First-principles data

Task: estimate the SG4 result for the (0 1 0) surface of monoclinic ClF2GeRb (P21/m, monoclinic) (d_slab = 9.0 Å).
Answer: calculated bandgap 3.64 eV

Task: estimate the DFT (r2SCAN) result for the (10-10) surface of hexagonal AlCoTi (P-62m, hexagonal) (d_slab = 19.9 Å) (remark: doubtful: the cells may differ in a second way, such as a distortion that only some of them made, so their differences needn't come from the stated change).
Answer: density of states N(E) averaged over approximately E_F ± 0.2 eV 0.464 states/eV per atom, spin polarisation of the electronic states near the Fermi level 22.52 % and maximum local spin moment 1.072 Bohr magnetons

Task: estimate the hybrid DFT (HSE06) result for a substitutional Zn impurity at the Mg site (Zn_Mg) in cubic Cu5Mg (F-43m, cubic) (1 of 4 replaced).
Answer: substitution energy E_sub 0.60 eV

Q: What does DFT (r2SCAN) give for a substitutional Ni impurity at the Co site (Ni_Co) (next to 12 Co) in hexagonal Co3Zn (P-6m2, hexagonal) (3.7% Ni doping)?
A: The density of states N(E) averaged over approximately E_F ± 0.4 eV is 0.743 states/eV per atom, the spin polarisation of the electronic states near the Fermi level is -62.23 %, the total spin magnetic moment of the cell is 46.38 Bohr magnetons and the maximum local spin moment is 1.938 Bohr magnetons.

Q: What does PET-OMat-S (machine-learned potential) give for a neutral Cl-site vacancy (V_Cl) in triclinic BiCl6Cu2K (P-1, triclinic) (relative to the pure elements, supercell of 30 atoms)?
A: The E_form is 2.89 eV.

Task: estimate the DFT (PBEsol) result for monoclinic CNSc4 (P2/m, monoclinic).
Answer: density of states N(E) averaged over approximately E_F ± 0.4 eV 0.832 states/eV per atom

Task: estimate the DFT (PBEsol) result for a substitutional La impurity at the Y site (La_Y) in triclinic CoO14S2Te2Y2 (P-1, triclinic) (1 of 4 replaced).
Answer: total spin magnetic moment of the cell 6 Bohr magnetons and maximum local spin moment 2.524 Bohr magnetons

Task: estimate the DFT (LDA) result for the (11-20) surface of TaWMo2C4 (P3m1) (4.4 Å film).
Answer: work function Φ 4.57 eV

Task: estimate the hybrid DFT (HSE06) result for a substitutional Sn impurity at the Bi site (Sn_Bi) in trigonal BiGeLiTe3 (P3m1, trigonal) (1 of 4 replaced).
Answer: calculated widest band gap in the vicinity of the Fermi level 1.144 eV and calculated E_gap (HOMO-LUMO) 0.000 eV

Q: What does hybrid DFT (HSE06) give for the (1 1 0) surface of tetragonal Ca5Mg4Sr (P4/mmm, tetragonal) (d_slab = 5.6 Å)?
A: The work function Φ is 2.86 eV.

Task: estimate the DFT (r2SCAN) result for monoclinic AlGa3Ge2Mg2N8 (Cm, monoclinic).
Answer: lowest photon energy hν with α ≥ 10 μm⁻¹ 3.869 eV, R at 589 nm 16.47 %, refractive index n (λ = 589 nm) 2.360, imaginary part of the refractive index at 589 nm 0.108, refractive index n (λ = 193 nm) 2.857 and imaginary part of the refractive index at 193 nm 0.923

Task: estimate the DFT (r2SCAN) result for a neutral Mo-site vacancy (V_Mo) (site 1 of 3) in tetragonal Al4Mo11Nb (I-42m, tetragonal) (32-atom simulation cell).
Answer: density of states N(E) averaged over approximately E_F ± 0.4 eV 0.542 states/eV per atom